Simulation summary

DFT-r2SCAN predicts that an O atom (bonded to 1 In and 2 Ga; 3.01 Å from the defect) at an O vacancy holding one H (charge +1; as H on metal; the missing O was bonded to 2 Ga; nearest metals Ga at 1.8 Å, Ga at 2.4 Å, Zn at 2.7 Å, Ga at 2.9 Å and Zn at 3.0 Å) in amorphous In-Ga-Zn-O (In:Ga:Zn = 1:4:1) (remark: such values missed their lab check; a learned potential made the glass) has a ¹⁷O C_Q of 5.39 MHz and a quadrupolar asymmetry parameter η_Q of 0.52.
ωB97X-D3(BJ) predicts that the pre-reaction complex of the gas-phase ligand exchange GaF3 + SiCl4 → GaClF2 + SiCl3F (spin-zero state) has a Ga–F distance (bond broken in the reaction) of 1.75 Å, a Mayer bond order of the reaction's scissile Ga–F bond of 0.97, a Si–Cl distance (bond broken in the reaction) of 2.09 Å, a Mayer bond order of the reaction's scissile Si–Cl bond of 1.02, a r_Ga–Cl (bond formed during the reaction) of 2.50 Å and a Mayer bond order of the Ga–Cl bond formed in the reaction of 0.32.
r2SCAN on HSE06 geometries gives the complex formed by a sulfur substitutional on oxygen and interstitial oxygen (S_O–O_i) in α-quartz silica (P3_221) (charge -1, spin 1/2, about C1 symmetry, nucleus: O with 2 Si at 1.59 to 1.77 Å, part of the defect, 2.4 Å from the atom with the most spin) (remark: this charge is never the stable one) a site spin magnetisation (Voronoi-cell integration) of 0.194 electrons.
r2SCAN+rVV10//rev-vdW-DF2 predicts that the reaction Pt(acac)2(g) → Pt(s) + 3 C2H4(g) + 4 CO(g) + H2(g) (acac: acetylacetonate) (remark: this method missed its lab check, putting depositions too far uphill) has a ΔE_elec of reaction of 6.39 eV, a reaction Gibbs energy at 200 °C with all gaseous species at partial pressures of 1 bar of 0.45 eV, a reaction Gibbs energy at 300 °C with all gaseous species at partial pressures of 1 bar of -0.63 eV and a reaction Gibbs energy at 400 °C with all gaseous species at partial pressures of 1 bar of -1.71 eV.
ωB97M-V//ωB97X-D3(BJ) gives the gas-phase reaction WH2(CH3)4 + H2 → WH3(CH3)3 + CH4 (remark: this method missed its lab check on transition metals' reaction enthalpies) an enthalpy change from reactants to products at 298 K of -74.1 kJ/mol, a Gibbs free energy of reaction at 100 °C and 1 bar of -79.5 kJ/mol, a Gibbs free energy of reaction at 200 °C and 1 bar of -80.7 kJ/mol, a Gibbs free energy of reaction at 300 °C and 1 bar of -81.5 kJ/mol and a Gibbs free energy of reaction at 400 °C and 1 bar of -82.0 kJ/mol.
DFT-r2SCAN gives Ga impurity at the Σ9 (221)[1-10] symmetric tilt grain boundary in face-centered cubic Cu (solute swapped for a Cu atom 2.2 Å from the plane of the boundary, one per 0.77 nm² of boundary area) (remark: this method missed its lab check) an energy change on moving the solute from a substitutional site in bulk Cu to the segregation site of -0.04 eV.
rev-vdW-DF2//r2SCAN+rVV10 gives the etch step (*Ge)(*GeH)2Ge(OCH3) + H2O(g) → (*Ge)(*GeH)Ge(OCH3)(OH) + *GeH2 (H2O breaking the Ge-Ge chain bond) on Ge(110):H (1 H per top Ge) (lateral cell size: 1.36 nm²) (remark: not checked against measurements) an initial-state adsorption energy E_ad (negative for binding) of -0.25 eV and a ΔE (separated reactants → product) of 0.98 eV.
ωB97M-V/SMD//B3LYP-D4 gives NH3-assisted H2O2 oxidation of the Si–H bond in Si(SiH3)2(OH)-H in water (Si cluster model) (stepwise oxidation by 1 molar preassociated etchant with 3 added explicit waters) (remark: this method missed its lab check; the change with temperature is unreliable) an activation free energy at 80 °C (largest rise from the reactants or any earlier minimum) of 110.7 kJ/mol and a log10 of the per-bond transition state theory rate in s⁻¹ at 80 °C with 1 M preformed etchant complex of -3.5.
binary-encounter-Bethe (BEB) theory on G0W0 levels//ωB97X-D3(BJ) gives gaseous AsH2(SH) (name: (sulfanyl)arsine) (remark: this method missed its lab check) a maximum total ionisation cross section by electron impact of 9.43 Å².
PBE0-D3(BJ)//ωB97X-D3(BJ) gives an intermediate of the gas-phase ligand exchange Ir(Me-amd)(CO)2 + AlCl3 → IrCl(CO)2 + Al(Me-amd)Cl2 (singlet, with both the old and the new bonds; Me-amd: N,N'-dimethylacetamidinate) (remark: not checked against measurements) a 298 K enthalpy referenced to the isolated reactants of -162.3 kJ/mol.
PBEsol on HSE06 geometries gives the complex formed by a hafnium substitutional on aluminum and a scandium substitutional on aluminum (Hf_Al–Sc_Al) in AlN (aluminum nitride) (charge -1, spin 1, about Cs symmetry, nucleus: N with 3 Al at 1.86 to 1.87 Å, 1 Sc at 2.13 Å and 1 Hf at 2.79 Å, 2.79 Å from the atom with the most spin) a ¹⁴N Fermi contact hyperfine constant of 0.69 MHz, a nitrogen-14 anisotropic hyperfine parameter (A∥ − a)/2 of -0.50 MHz, an e²Qq/h (¹⁴N) of -1.14 MHz and a site spin magnetisation (Voronoi-cell integration) of 0.070 electrons.
r2SCAN+rVV10 gives a single Al adatom on bare CoSi2(111), ending in a Si-Co-Si trilayer (remark: this method missed its lab check on barriers) an activation energy for adatom hopping along the easiest direction of 1.104 eV.